Task: estimate the DFT (PBEsol) result for LiAgSe (P63/mmc).
Answer: lowest optical phonon frequency at Γ (imaginary shown as negative) -81.61 1/cm

Q: What does DFT (r2SCAN) give for N3 V2 Zr1 (No. 123)?
A: The density of states within about 0.4 eV of the Fermi energy is 0.564 states/eV per atom, the spin polarization around the Fermi energy is 56.82 % and the highest spin moment of any atom is 1.731 Bohr magnetons.

Task: estimate the DFT (PBEsol) result for B4 Ti1 Y1 (No. 51) (periodic 2/2 multilayer).
Answer: electrical resistivity at 300 K 19.0 micro-ohm cm

Q: What does hybrid DFT (HSE06) give for Ge1 Si5 Sn2 (No. 111) (under uniaxial strain of +1.5% in the [110] direction)?
A: The theoretical direct band gap is 0.785 eV.

Task: estimate the DFT (r2SCAN) result for Rh7 Sn1 (No. 225).
Answer: formation energy from the elements -0.14 eV atom⁻¹

Task: estimate the PET-OMat-S (machine-learned potential) result for Ge2 Nb1 Ti1 Zr2 (No. 115).
Answer: elastic modulus C44 79.44 GPa and isotropic Poisson ratio (VRH) 0.358

Task: estimate the HSEsol result for CuAlSn2O6 (R3) (at 16 GPa).
Answer: V/N 9.8 Å³ per atom

Q: What does SevenNet-0 (machine-learned potential) give for Hf1 Pd1 Rh1 Sn1 (No. 216) (using the HfRhNiSn cell parameters)?
A: The lowest optical phonon frequency at Γ (imaginary shown as negative) is 77.81 1/cm.

Task: estimate the r2SCAN+rVV10 result for Na2 Rb2 S1 Se1 (No. 99).
Answer: V/N 31.5 Å³ per atom

Q: What does DFT (PBEsol) give for Ni4 Sb1 Sc1 (No. 216) (remark: doubtful: the average over energy may be far from the value at the Fermi level itself, and can even change the other way)?
A: The density of states within about 0.2 eV of the Fermi energy is 0.982 states/eV per atom.

Task: estimate the DFT (PBEsol) result for Cd2 Mg1 S4 Zn1 (No. 6).
Answer: V/N 22.7 Å³ per atom

Task: estimate the DFT (LDA) result for chalcopyrite copper thiogallate.
Answer: formation energy from the elements -0.74 eV atom⁻¹

Task: estimate the MACE-MPA-0 (machine-learned potential) result for Cs1 Ir3 Rb2 S6 (No. 8) (remark: without LO-TO splitting).
Answer: ω_max(Γ) 342 1/cm

Q: What does DFT (PBEsol) give for Tl2Ti2O7 (C2/m)?
A: The V/N is 14.6 Å³ per atom.

Task: estimate the DFT (PBEsol) result for Hg1 Mg1 S4 Zn2 (No. 160).
Answer: electron effective mass 0.14 mₑ

Q: What does DFT (PBEsol) give for orthorhombic BaSi2 (Pnma) (+1.5% uniaxial strain along [001], other dimensions held) (remark: doubtful)?
A: The static dielectric constant is 20.3.

Q: What does DFT (r2SCAN) give for Cu1 Mo2 Rh1 (No. 123)?
A: The ab-plane ρ × λ is 6.854 10⁻¹⁶ Ω m² and the out-of-plane (c-axis) ρλ product is 5.820 10⁻¹⁶ Ω m².

Q: What does hybrid DFT (HSE06) give for RbInSbH (P3m1) (on the lattice of RbGaSbH)?
A: The theoretical direct band gap is 1.906 eV.

Task: estimate the DFT (PBEsol) result for Ti5 W4 (No. 164).
Answer: density of states within about 0.2 eV of the Fermi energy 1.388 states/eV per atom, Hill-averaged shear modulus GH 44.52 GPa, E_VRH 123.3 GPa, elastic modulus C11 238.0 GPa, elastic modulus C12 120.0 GPa and elastic modulus C13 164.6 GPa

Q: What does PBEsol+DMFT give for Mo2Si (P-62m)?
A: The maximum long-time d-shell magnetic moment in the paramagnetic phase is 0.103 Bohr magnetons, the max. instantaneous d moment is 1.759 Bohr magnetons and the quasiparticle mass enhancement factor m*/mb is 1.121.

Q: What does vdW-DF2 give for Hf1 Mo2 Pt2 Ti3 (No. 107) (+2.4% biaxial strain parallel to (110))?
A: The V/N is 18.0 Å³ per atom.

Q: What does DFT (LDA) give for KPS2 (P-3m1)?
A: The elastic modulus C13 is 33.19 GPa, the elastic modulus C33 is 109.0 GPa, the elastic modulus C44 is 34.22 GPa, the isotropic Poisson ratio (VRH) is 0.240, the longitudinal wave velocity of the polycrystalline aggregate is 6.181 km/s and the polycrystalline transverse sound velocity is 3.616 km/s.

Q: What does DFT (PBEsol) give for MgLaCuP2 (P3m1)?
A: The formation energy from the elements is -0.92 eV atom⁻¹.

Q: What does MS2 give for SrPbF6 (P312) (on the lattice of SrSnF6)?
A: The theoretical VBM–CBM gap is 4.39 eV.